TiCoRuGa (F-43m)
functional: r2SCAN
N(E_F): 0.065 per eV per atom

Na2Cr2US6 (C2/m)
functional: r2SCAN
average Na Bader charge: 0.86 e
average Cr Bader charge: 1.40 e
average U Bader charge: 2.11 e
average S Bader charge: -1.11 e

LaRhBi2 (P4/nmm)
functional: r2SCAN+rVV10
density of states at the Fermi level with spin-orbit coupling: 0.54 per eV per atom

BaHfF6 (R-3m)
functional: r2SCAN
zz component of the Ba electric-field-gradient tensor in its principal axis system: 10.2 ×10²¹ V/m²
asymmetry parameter η of the Ba EFG tensor: 0.00
absolute value of eQV_zz/h at the barium nucleus: 58.5 MHz
position of the highest-frequency peak in the barium NQR spectrum: 29.2 MHz
zz component of the Hf electric-field-gradient tensor in its principal axis system: -14.7 ×10²¹ V/m²
asymmetry parameter η of the Hf EFG tensor: 0.00

MgZnSnF6 (P312)
functional: r2SCAN
zz component of the Mg electric-field-gradient tensor in its principal axis system: 0.30 ×10²¹ V/m²
asymmetry parameter η of the Mg EFG tensor: 0.00
absolute value of eQV_zz/h at the magnesium nucleus: 1.45 MHz
position of the highest-frequency peak in the magnesium NQR spectrum: 0.434 MHz
zz component of the Zn electric-field-gradient tensor in its principal axis system: 1.24 ×10²¹ V/m²
asymmetry parameter η of the Zn EFG tensor: 0.00

Ca4CuIn (C2/c)
functional: r2SCAN
V/N: 30.7 Å3/atom

La3Pt4P4 (Immm)
functional: r2SCAN
interband contribution to ε_2 at 3 eV: 10
interband contribution to ε_2 at 5 eV: 8.2

Mn5As4 (Cmc21)
functional: r2SCAN
net magnetic moment μ: 0.41 μB per atom

Ba2SrMoO6 (P21/c)
functional: r2SCAN
splitting of the top two valence bands: 0.00 eV

Y4PdTe2Se (P2/m)
functional: r2SCAN+rVV10
average Y Bader charge: 1.70 e
average Pd Bader charge: -2.26 e
average Te Bader charge: -1.46 e
average Se Bader charge: -1.61 e

BaLuCo4O7 (Pna21)
functional: r2SCAN+U
band gap pressure coefficient: -11.9 meV/GPa
theoretical change in band gap per unit volumetric strain: 1.51 eV
theoretical direct-gap volume deformation potential a_V: 1.38 eV
d ln M/d ln V: 0.16
K: 128 GPa

Ni2AuGa (P4/mmm)
functional: r2SCAN
V/N: 12.9 Å3/atom